DFT results

Task: estimate the r2SCAN on r2SCAN+rVV10 geometries result for a C atom (bonded to H and 3 F) of intact adsorbed CHF3 on monoclinic ZrO2(-111) hydroxylated to 4.5 bridged OH groups/nm² (surface concentration Γ = 0.75 nm⁻²) (remark: less sure, as electrons probably drifted into a level that the hole pulls down).
Answer: Bader charge of C (with the core hole, counting its charge) 0.86 e and adsorbate's gain of Bader electrons with the core hole (which overstates the charge transfer) 0.13

Task: estimate the r2SCAN on r2SCAN+rVV10 geometries result for a C atom (in C4H10Ga; bonded to 3 H and C; 2.2 Å above the adsorbate-free surface's top heavy atom) of the adsorbed product of the step GaEt3 → GaEt2* + Et* on bare (-111) surface of monoclinic HfO2 (surface concentration Γ = 0.76 nm⁻²) (remark: the product may have lower forms).
Answer: Bader charge of C (ground state) 0.05 e, Bader charge of C (with the core hole, counting its charge) -1.07 e and adsorbate's gain of Bader electrons with the core hole (which overstates the charge transfer) 0.13

Task: estimate the r2SCAN on r2SCAN+rVV10 geometries result for a C atom (bonded to 3 H and N; C-N 1.45 Å; one of 6 alike) of intact adsorbed Hf(NMe2)4 on Cl:Si0.5Ge0.5(100)-(2×1) with both atoms of every dimer singly Cl-terminated (surface concentration Γ = 0.82 nm⁻²) (remark: one random arrangement of the alloy; at best metastable, as a reacted form is lower).
Answer: Bader charge of C (ground state) 0.37 e, Bader charge of C (with the core hole, counting its charge) -0.78 e, adsorbate's gain of Bader electrons with the core hole (which overstates the charge transfer) 0.13 and range of the initial-state C 1s shifts over the like atoms (highest less lowest) 0.27 eV

Task: estimate the r2SCAN on r2SCAN+rVV10 geometries result for a C atom (in C5H8O2; bonded to O and 2 C, and to C of the surface) of reacted acetylacetone (enol) (turned into C6H11O2 (with CH3 from the slab, on Si)) on amorphous SiO2 with 2.1 OSiMe3 and 2.1 OH per nm² (coverage 0.69 per nm²) (remark: one small patch, and a learned potential made the glass; the surface is metastable, as it has a lower form; other products may be lower).
Answer: Bader charge of C (ground state) 0.48 e, Bader charge of C (with the core hole, counting its charge) -0.59 e and adsorbate's gain of Bader electrons with the core hole (which overstates the charge transfer) 0.60

Q: What does r2SCAN on r2SCAN+rVV10 geometries give for a C atom (in C2H3O2; bonded to 2 O and C) of reacted acetic acid (split into C2H3O2 (on Y) and H (on O)) on fluorinated (111)-oriented bixbyite Y2O3 surface with 3.1 μ-F per nm² (surface concentration Γ = 0.52 nm⁻²) (remark: other products may be lower)?
A: The Bader charge of C (ground state) is 1.64 e.

Task: estimate the r2SCAN on r2SCAN+rVV10 geometries result for a C atom (in C5H16NSi2; bonded to 3 H and Si; one of 5 alike) of reacted SiMe3(NHSiMe3) (split into C5H16NSi2 (on N and Si) and CH3 (on Si)) on bare β-Si3N4(0001) (coverage 0.67 per nm²) (remark: the surface is metastable, as it has a lower form; other products may be lower).
Answer: Bader charge of C (ground state) -0.82 e, Bader charge of C (with the core hole, counting its charge) -1.43 e, adsorbate's gain of Bader electrons with the core hole (which overstates the charge transfer) 0.14 and range of the initial-state C 1s shifts over the like atoms (highest less lowest) 0.35 eV

Q: What does r²SCAN give for Au on Si's site in 4H-SiC in P63mc (4H polytype, charge -3, on the Si site with 4 C at 1.89 to 1.90 Å, atom: C with 3 Si at 1.80 Å and 1 Au at 2.18 Å, 2.2 Å from the defect)?
A: The Bader charge of C (ground state) is -2.48 e and the change in the Bader charge of C (from the perfect crystal) is 0.25 e.

Task: estimate the r2SCAN on r2SCAN+rVV10 geometries result for a C atom (bonded to H and 2 C; one of 4 alike) of intact adsorbed benzotriazole on bare anatase TiO2(101) (coverage 0.86 per nm²).
Answer: Bader charge of C (ground state) 0.04 e, Bader charge of C (with the core hole, counting its charge) -1.20 e, adsorbate's gain of Bader electrons with the core hole (which overstates the charge transfer) 0.09 and range of the initial-state C 1s shifts over the like atoms (highest less lowest) 0.21 eV

Task: estimate the r2SCAN on r2SCAN+rVV10 geometries result for a C atom (in a molecule with no bond to the surface; bonded to O and 3 C; one of 4 alike) of intact adsorbed Hf(OtBu)4 on hydroxylated α-Al2O3(0001) surface with 15.3 bridging OH groups per nm² (surface concentration Γ = 0.73 nm⁻²).
Answer: Bader charge of C (ground state) 0.59 e, Bader charge of C (with the core hole, counting its charge) -0.51 e, adsorbate's gain of Bader electrons with the core hole (which overstates the charge transfer) 0.06 and range of the initial-state C 1s shifts over the like atoms (highest less lowest) 0.13 eV

Q: What does r2SCAN on r2SCAN+rVV10 geometries give for a C atom (in C4H10N; bonded to 3 H and C; one of 3 alike) of the adsorbed product of the step SiH2(NHtBu)2 → SiH2(NHtBu)* + NHtBu* on bare TiN(100) (coverage 0.86 per nm²) (remark: the program warned about the relaxation's electronic state; the product may have lower forms; the hole is probably overscreened in this small cell)?
A: The Bader charge of C (with the core hole, counting its charge) is -1.10 e and the adsorbate's gain of Bader electrons with the core hole (which overstates the charge transfer) is 0.63.

Q: What does r2SCAN on r2SCAN+rVV10 geometries give for a C atom (in C6H16NSi; bonded to 3 H and C; one of 4 alike) of reacted SiH3(NiPr2) (split into C6H16FNSi (with F from the slab, with no bond to the surface) and H (on Si)) on dimerized Si(100) (2×1) with a monolayer of F, one on each dimer atom (surface concentration Γ = 0.85 nm⁻²) (remark: other products may be lower)?
A: The Bader charge of C (ground state) is 0.05 e, the Bader charge of C (with the core hole, counting its charge) is -1.13 e, the adsorbate's gain of Bader electrons with the core hole (which overstates the charge transfer) is 0.06 and the range of the initial-state C 1s shifts over the like atoms (highest less lowest) is 0.11 eV.

Task: estimate the r2SCAN on r2SCAN+rVV10 geometries result for a C atom (bonded to 2 H, C and P) of intact adsorbed BuPO3H2 on Ru(0001), with a quarter layer of O in hcp hollows (2×2) (coverage 0.57 per nm²).
Answer: Bader charge of C (ground state) -0.61 e, Bader charge of C (with the core hole, counting its charge) -1.36 e and adsorbate's gain of Bader electrons with the core hole (which overstates the charge transfer) 0.23

Q: What does r2SCAN on r2SCAN+rVV10 geometries give for a C atom (in C2H5O; bonded to 3 H and C) of the adsorbed product of the step OH* + EtOH → OEt* + H2O on hydroxylated rutile SnO2(110), with 4.7 terminal OH and 4.7 bridging OH per nm² (coverage 0.78 per nm²) (remark: the product may have lower forms)?
A: The Bader charge of C (ground state) is 0.01 e, the Bader charge of C (with the core hole, counting its charge) is -1.11 e and the adsorbate's gain of Bader electrons with the core hole (which overstates the charge transfer) is 0.12.

Task: estimate the r2SCAN on r2SCAN+rVV10 geometries result for a C atom (bonded to H, 2 C and Hf, and to 3 Ta of the surface) of intact adsorbed HfCp(NMe2)3 on clean Ta(110) surface (surface concentration Γ = 0.81 nm⁻²) (remark: partly dissociated, with a bond stretched by over 18%).
Answer: Bader charge of C (ground state) -0.52 e, Bader charge of C (with the core hole, counting its charge) -1.15 e and adsorbate's gain of Bader electrons with the core hole (which overstates the charge transfer) 0.81

Task: estimate the r2SCAN on r2SCAN+rVV10 geometries result for a C atom (bonded to O and 2 C; one of 2 alike) of intact adsorbed acetylacetone (enol) on bare zinc-blende ZnS(110) (surface concentration Γ = 0.82 nm⁻²).
Answer: Bader charge of C (ground state) 0.84 e and range of the initial-state C 1s shifts over the like atoms (highest less lowest) 0.08 eV